We ran r2SCAN on the orthorhombic FrAgS (100) surface (Cmcm, No. 63) (10.7 Å thick layer) and found that its surface energy is 0.2 J/m2.
When the $\mathrm{H_{O}}$ defect in tetragonal SrMoO$_{4}$ (with 6.25% hydrogen) is calculated with LDA, the net spin moment of the cell is 1 μB.
We ran r²SCAN+D3(BJ) on a sheet of Ta3TeI7 (P63mc) (1 layer) (remark: doubtful) and found that its mean electron mass is 1.85 m_e.
When a two-dimensional structure of monoclinic HfPt$_{2}$S$_{2}$Se$_{4}$ (C2/m, No. 12) (1L nanosheet) is calculated with HSE06+D3, the calculated band gap is 1.7 eV.
We ran r2SCAN on trigonal HfZrTaSe$_{6}$ (P3m1, No. 156) and found that its density of states within about 0.4 eV of the Fermi level is 0.265 states/eV per atom.
We ran HISS on orthorhombic Au$_{3}$Cu$_{12}$Zn$_{11}$Ag (Fmm2, No. 42) (remark: doubtful) and found that its density of states within about 0.4 eV of the Fermi level is 0.231 states/eV per atom.
We ran HSE03 on the trigonal CoAl (11$\bar{2}$0) surface (P3m1, No. 156) (8.0 Å thick layer) and found that its net moment is 0.9 μB/atom.
We ran PET-OMat-S (machine-learned potential) on the $\mathrm{Y_{Al}}^{×}$ defect (site 1 of 3) in monoclinic LaY$_{2}$Al$_{9}$ (C2/m, No. 12) (36-atom cell, chemical potentials of the pure elements) and found that its defect formation energy is 1.5 eV.
We ran r2SCAN on monoclinic Na$_{4}$AlGa$_{3}$P$_{4}$H$_{4}$ (Cm, No. 8) and found that its volume is 17 Å³/atom.
We ran r2SCAN on the $\mathrm{V_{Ge}}^{×}$ defect in monoclinic WGeAs (C2/m, No. 12) (36-atom host supercell) (remark: doubtful: the moment doesn't fit the electron count, so bands are partly filled on this k-mesh) and found that its net spin moment of the cell is 1.124 μB and its largest spin moment on one atom is 0.431 μB.
We ran r²SCAN+D3(BJ)+SOC on the (110) surface of Hf2NbAg (P4/mmm) (9.5 Å film) and found that its density of states within about 0.2 eV of the Fermi level is 1.042 states/eV per atom.
When hexagonal LuCuSi (P6$_{3}$/mmc, No. 194) is calculated with r²SCAN+SOC, the density of states within about 0.4 eV of the Fermi level is 0.337 states/eV per atom.
We ran PBEsol on the tetragonal Ir$_{4}$Al (001) surface (I4/m, No. 87) (9.6 Å thick layer) and found that its surface energy is 3.1 J/m2.
When rhombohedral Ba$_{8}$Ir$_{4}$Al$_{3}$Ga (R3m, No. 160) is calculated with HSE12s, the calculated band gap is 0.0 eV.
When the rhombohedral CsCO$_{3}$ (11$\bar{2}$0) surface (R$\bar{3}$c, No. 167) (8.9 Å thick layer) is calculated with r2SCAN, the surface energy is 0.2 J/m2.
When the $\mathrm{Sc_{Hf}}$ defect (6-fold site) in orthorhombic Hf$_{5}$IrGa$_{2}$ (Fmmm, No. 69) (1 out of 20) is calculated with HSE06 (remark: doubtful: it includes the strain energy of another functional's geometry), the substitution energy is -0.1 eV.
We ran HSE06 on Ta substituting for Ti in TiAuAl (F-43m) (1 in 8) (remark: doubtful: it includes the strain energy of another functional's geometry) and found that its substitution energy is 1.6 eV.
When hexagonal MgHfNi (P$\bar{6}$2m, No. 189) is calculated with PBEsol+DMFT, the largest lasting moment of a d shell in the paramagnet is 0.041 μB, the largest instantaneous moment of a d shell is 1.031 μB and the mass enhancement of the quasiparticles is 1.060.
We ran r2SCAN on As substituting for Si (site 2 of 4) in Ba2Mg3Si4 (P-1) (1 in 16) and found that its lattice constant a is 4.591 Å, its lattice constant b is 6.574 Å, its lattice constant c is 15.64 Å, its mean distance from the doped site to its 5 nearest neighbours is 2.780 Å and its change in volume per atom is 1.121 %.
We ran r²SCAN+D3(BJ) on the $\mathrm{P_{N}}$ defect (site 2 of 4) in tetragonal Hf$_{2}$Ti$_{3}$CN$_{4}$ (I4mm, No. 107) (1 out of 20) and found that its substitution energy is 4.5 eV.
We ran HSE06 on the $\mathrm{V_{Nb}}^{×}$ defect (next to 4 C) in trigonal Nb$_{3}$AlC$_{2}$N$_{2}$ (P3m1, No. 156) (32-atom cell, chemical potentials of the pure elements) (remark: doubtful: it includes the strain energy of another functional's geometry) and found that its defect formation energy is 3.6 eV.
We ran PBEsol on tetragonal Rh$_{4}$Pt$_{5}$Zn (P4/mmm, No. 123) and found that its elastic constant C33 is 363.2 GPa, its elastic constant C44 is 127.7 GPa, its Poisson's ratio (Hill average) is 0.322, its longitudinal speed of sound in a polycrystal is 4.952 km/s, its transverse speed of sound in a polycrystal is 2.537 km/s and its elastic Debye temperature is 349.2 K.
When a two-dimensional structure of monoclinic TiCl$_{3}$ (C2/c, No. 15) (1L nanosheet) is calculated with HSE12s (remark: doubtful: the cells may differ in a second way, such as a distortion that only some of them made, so their differences needn't come from the stated change), the calculated band gap is 3.4 eV.
We ran LDA on the (010) surface of Na2CN2 (C2/m) (19.8 Å film) (remark: doubtful: it includes the strain energy of another functional's geometry) and found that its surface energy is 0.4 J/m2.